Simulation summary

r2SCAN run on PbCd4HfO8 [P2/m] finished: calculated bandgap = 1.00 eV
HSE06 with spin-orbit coupling run on RbAuBr4 [P21/c] finished: calculated bandgap = 2.38 eV
HSE06 run on AgF [No. 194] finished: calculated bandgap = 1.49 eV; vs expt.: AgF (phase not stated): band gap 2.8 eV (single crystal, indirect)
r²SCANh run on NaGeO(AsO4) [C2/c] finished: calculated bandgap = 4.20 eV
HSE06 run on Rb2LiBiBr6 [No. 225] finished: calculated bandgap = 3.69 eV
r2SCAN run on Rb3SbS4 [No. 36] finished: calculated bandgap = 2.73 eV
HSE06 run on RbTbS2 [No. 140] (remark: 4f levels left out) finished: calculated bandgap = 3.42 eV
r²SCANh run on PbCdMo2O8 [No. 82] finished: calculated bandgap = 2.82 eV
r²SCAN+rVV10 run on CsTlBe2V2O8 [P-3m1] finished: calculated bandgap = 3.59 eV
r²SCAN0 run on CaSiF6 [Fm-3m] finished: calculated bandgap = 11.04 eV
DD-r²SCANH with spin-orbit coupling run on Sr2BiScO6 [No. 225] finished: calculated bandgap = 5.03 eV
GW (G₀W₀@r²SCAN) run on K3(B12H12)Cl [No. 166] finished: calculated bandgap = 8.05 eV
DD-r²SCANH with spin-orbit coupling run on Mg2ZnBeSe4 [I-4] finished: calculated bandgap = 4.12 eV
r2SCAN run on LiMo3AsS5 [Cmc21] finished: calculated bandgap = 1.23 eV
r2SCAN run on YTl [No. 123] finished: calculated bandgap = 0.00 eV
HSE06 run on B3Se2S3I4 [No. 10] finished: calculated bandgap = 1.25 eV